{"compound": "Co2Cu3", "space_group": "C2/m", "method": "PBEsol", "density of states within about 0.4 eV of the Fermi energy [states/eV per atom]": 0.784, "degree of spin polarisation around E_F [%]": -50.98, "maximum site-projected spin moment [μB]": 1.500}
{"compound": "tetragonal Ta-V-Mn compound TaV2Mn3", "space_group": "No. 123", "system": "neutral vanadium vacancy, 24-atom simulation cell", "method": "r²SCAN", "remark": "doubtful", "density of states within about 0.4 eV of the Fermi energy [states/eV per atom]": 0.564, "degree of spin polarisation around E_F [%]": -9.82, "net spin magnetic moment per cell [μB]": 6.418, "maximum site-projected spin moment [μB]": 2.552}
{"compound": "monoclinic zirconium vanadium selenide ZrVSe4", "space_group": "No. 10", "system": "freestanding sheet, layer count 1", "method": "rVV10", "computed bandgap [eV]": 0.0}
{"compound": "ramsdellite TiO2", "space_group": "No. 62", "system": "substitutional Ge impurity at the O site (site 2 of 2), 1 of 16 replaced", "method": "PBEsol+U", "computed largest E_g near the Fermi energy [eV]": 1.906, "computed highest occupied to lowest unoccupied eigenvalue gap [eV]": 0.000, "observed": "undoped TiO2 (phase not stated): band gap = 3.2 eV (pure)"}
{"compound": "monoclinic Zr-Ni-Zn compound ZrNiZn3", "space_group": "No. 11", "method": "N12", "remark": "doubtful: it includes the strain energy of another functional's geometry", "enthalpy of formation [eV/atom]": -0.2}
{"compound": "orthorhombic Ru-Co-Al compound RuCo5Al6", "space_group": "No. 65", "method": "PBEsol", "lowest Γ-point phonon frequency excluding acoustic modes (imaginary reported as negative) [cm^-1]": 155.5}
{"compound": "tetragonal Ta-W-Co compound Ta2WCo9", "space_group": "No. 123", "system": "neutral W vacancy, 48-atom cell, μ_i = μ_i(pure element)", "method": "PBEsol", "formation energy E_f [eV]": 3.7}
{"compound": "Fe3Pt", "space_group": "R-3m", "system": "Ag substituting for Pt, 1 in 8", "method": "OFR2", "remark": "doubtful: it includes the strain energy of another functional's geometry", "substitution energy [eV]": 1.6}
{"compound": "TiRhCu", "space_group": "I4mm", "system": "(110) surface, 4.4 Å film", "method": "r2SCAN+SOC", "density of states within about 0.2 eV of the Fermi energy [states/eV per atom]": 0.880}
{"compound": "tetragonal manganese platinum germanide MnPt7Ge2", "space_group": "No. 139", "system": "(100) slab, slab thickness = 3.9 Å", "method": "HSE06", "remark": "doubtful", "density of states within about 0.2 eV of the Fermi energy [states/eV per atom]": 0.237}
{"compound": "orthorhombic sodium calcium tantalum oxide Na3Ca2TaO6", "space_group": "No. 70", "method": "HSE06", "computed bandgap [eV]": 6.0}
{"compound": "tetragonal Ag-Sn compound Ag3Sn", "space_group": "No. 139", "system": "(100) slab, slab thickness = 6.3 Å", "method": "LDA", "workfunction [eV]": 4.6}
{"compound": "SrAu11Cu", "space_group": "P-1", "system": "neutral H interstitial, 26-atom cell", "method": "PBEsol", "density of states within about 0.4 eV of the Fermi energy [states/eV per atom]": 0.268}
{"compound": "Ba-Sr-Ca compound Ba7Sr4Ca", "system": "(10-10)-oriented film, slab thickness of about 12 Å, indexed in the ordered cell, Ba atoms nearest the surface replaced with Rb", "method": "WC", "workfunction [eV]": 0.9}
{"compound": "tetragonal Rh-Pt-Al compound Rh3PtAl4", "space_group": "No. 123", "system": "(110) slab, slab thickness = 10.4 Å", "method": "optB88-vdW", "remark": "doubtful: it includes the strain energy of another functional's geometry", "γ_surf [J m⁻²]": 1.7}
{"compound": "orthorhombic nickel sulfide NiS2", "space_group": "No. 58", "system": "(100) slab, slab thickness = 4.5 Å", "method": "r²SCAN", "density of states within about 0.2 eV of the Fermi energy [states/eV per atom]": 0.755}